Computed values

[scalar-relativistic PBE0] pair of neutral P and Bi atoms in vacuum, lowest electronic state found, relative to the separate atoms (remark: not checked against measurements; lacks spin-orbit coupling, which matters here): interaction energy ΔE_int at 1 Å = 154.2 eV, interaction energy ΔE_int at 1.1 Å = 101.4 eV, interaction energy ΔE_int at 1.2 Å = 67.45 eV, interaction energy ΔE_int at 1.3 Å = 44.71 eV, interaction energy ΔE_int at 1.4 Å = 29.03 eV, interaction energy ΔE_int at 1.5 Å = 18.08 eV
[scalar-relativistic MP2] pair of neutral Co and Tc atoms in vacuum, lowest electronic state found, relative to the separate atoms (remark: not checked against measurements; far from CCSD(T), as second order isn't enough): interaction energy ΔE_int at 1.3 Å = 14.76 eV, interaction energy ΔE_int at 1.4 Å = 4.812 eV, interaction energy ΔE_int at 1.6 Å = -3.755 eV
[scalar-relativistic MP2] pair of neutral Si and Ti atoms in vacuum, lowest electronic state found, relative to the separate atoms (remark: not checked against measurements): interaction energy ΔE_int at 0.15 Å = 10703.2 eV, interaction energy ΔE_int at 0.2 Å = 6123.0 eV, interaction energy ΔE_int at 0.25 Å = 3879.4 eV, interaction energy ΔE_int at 0.3 Å = 2662.7 eV, interaction energy ΔE_int at 0.35 Å = 1827.4 eV, interaction energy ΔE_int at 0.4 Å = 1278.8 eV
[scalar-relativistic r²SCAN] pair of neutral He and Mn atoms in vacuum, lowest electronic state found, relative to the separate atoms (remark: not checked against measurements): interaction energy ΔE_int at 0.6 Å = 73.47 eV, interaction energy ΔE_int at 0.7 Å = 45.77 eV, interaction energy ΔE_int at 0.8 Å = 29.11 eV, interaction energy ΔE_int at 0.9 Å = 18.69 eV, interaction energy ΔE_int at 1 Å = 12.21 eV, interaction energy ΔE_int at 1.1 Å = 8.239 eV
[scalar-relativistic LDA] isolated neutral Ba–Ba atom pair, lowest electronic state found, relative to the separate atoms (remark: not checked against measurements): interaction energy ΔE_int at 1.4 Å = 90.43 eV, interaction energy ΔE_int at 1.5 Å = 65.16 eV, interaction energy ΔE_int at 1.6 Å = 46.31 eV, interaction energy ΔE_int at 1.8 Å = 23.69 eV, interaction energy ΔE_int at 2 Å = 11.77 eV, interaction energy ΔE_int at 2.2 Å = 5.604 eV
[scalar-relativistic Hartree-Fock] pair of neutral Cs and Pt atoms in vacuum, lowest electronic state found, relative to the separate atoms (remark: not checked against measurements; lacks spin-orbit coupling, which matters here): interaction energy ΔE_int at 2 Å = 3.358 eV, interaction energy ΔE_int at 2.2 Å = 1.079 eV, interaction energy ΔE_int at 2.4 Å = 0.317 eV
[scalar-relativistic ωB97M-V] pair of neutral F and Cd atoms in vacuum, lowest electronic state found, relative to the separate atoms (remark: not checked against measurements): interaction energy ΔE_int at 1.1 Å = 41.48 eV, interaction energy ΔE_int at 1.2 Å = 24.54 eV, interaction energy ΔE_int at 1.3 Å = 13.66 eV, interaction energy ΔE_int at 1.4 Å = 6.785 eV, interaction energy ΔE_int at 1.5 Å = 2.545 eV, interaction energy ΔE_int at 1.6 Å = 0.001 eV
[scalar-relativistic CCSD(T)] pair of neutral As and Tc atoms in vacuum, lowest electronic state found, relative to the separate atoms (remark: not checked against measurements): interaction energy ΔE_int at 1 Å = 161.4 eV, interaction energy ΔE_int at 1.1 Å = 103.1 eV, interaction energy ΔE_int at 1.3 Å = 41.08 eV, interaction energy ΔE_int at 1.4 Å = 25.16 eV, interaction energy ΔE_int at 1.5 Å = 14.65 eV, interaction energy ΔE_int at 1.6 Å = 7.863 eV
[scalar-relativistic MP2] pair of neutral Hf and Bi atoms in vacuum, lowest electronic state found, relative to the separate atoms (remark: not checked against measurements; lacks spin-orbit coupling, which matters here): interaction energy ΔE_int at 1.2 Å = 146.8 eV, interaction energy ΔE_int at 1.3 Å = 97.51 eV, interaction energy ΔE_int at 1.4 Å = 65.14 eV, interaction energy ΔE_int at 1.5 Å = 43.34 eV, interaction energy ΔE_int at 1.6 Å = 28.67 eV, interaction energy ΔE_int at 1.8 Å = 11.51 eV
[scalar-relativistic r²SCAN] pair of neutral Ar and Au atoms in vacuum, lowest electronic state found, relative to the separate atoms (remark: not checked against measurements): interaction energy ΔE_int at 0.7 Å = 655.7 eV, interaction energy ΔE_int at 0.8 Å = 392.2 eV, interaction energy ΔE_int at 0.9 Å = 239.7 eV, interaction energy ΔE_int at 1 Å = 150.8 eV, interaction energy ΔE_int at 1.1 Å = 97.19 eV, interaction energy ΔE_int at 1.2 Å = 63.53 eV
[scalar-relativistic PBE0] pair of neutral Ru and Bi atoms in vacuum, lowest electronic state found, relative to the separate atoms (remark: not checked against measurements; lacks spin-orbit coupling, which matters here): interaction energy ΔE_int at 1.2 Å = 133.3 eV, interaction energy ΔE_int at 1.3 Å = 88.01 eV, interaction energy ΔE_int at 1.4 Å = 57.53 eV, interaction energy ΔE_int at 1.5 Å = 36.97 eV, interaction energy ΔE_int at 1.6 Å = 23.37 eV, interaction energy ΔE_int at 1.8 Å = 8.224 eV
[scalar-relativistic r²SCAN] an isolated pair of neutral Ga and Y atoms, lowest electronic state found, relative to the separate atoms (remark: not checked against measurements): interaction energy ΔE_int at 0.3 Å = 7799.4 eV, interaction energy ΔE_int at 0.35 Å = 5244.1 eV, interaction energy ΔE_int at 0.4 Å = 3655.4 eV, interaction energy ΔE_int at 0.45 Å = 2602.5 eV, interaction energy ΔE_int at 0.5 Å = 1910.9 eV, interaction energy ΔE_int at 0.6 Å = 1063.8 eV
[scalar-relativistic Hartree-Fock] pair of neutral Ru and I atoms in vacuum, lowest electronic state found, relative to the separate atoms (remark: not checked against measurements): interaction energy ΔE_int at 2.4 Å = -1.258 eV
[scalar-relativistic CCSD(T)] pair of neutral Li and Zr atoms in vacuum, lowest electronic state found, relative to the separate atoms (remark: not checked against measurements): interaction energy ΔE_int at 2.4 Å = -0.453 eV
[scalar-relativistic MP2] pair of neutral Cl and Ti atoms in vacuum, lowest electronic state found, relative to the separate atoms (remark: not checked against measurements; less sure, as one determinant describes the pair poorly): interaction energy ΔE_int at 1.6 Å = 2.184 eV
[scalar-relativistic PBE0] pair of neutral Ge and Cs atoms in vacuum, lowest electronic state found, relative to the separate atoms (remark: not checked against measurements): interaction energy ΔE_int at 0.3 Å = 10319.8 eV, interaction energy ΔE_int at 0.35 Å = 6995.8 eV, interaction energy ΔE_int at 0.4 Å = 4884.1 eV, interaction energy ΔE_int at 0.45 Å = 3433.6 eV, interaction energy ΔE_int at 0.5 Å = 2488.3 eV, interaction energy ΔE_int at 0.6 Å = 1408.7 eV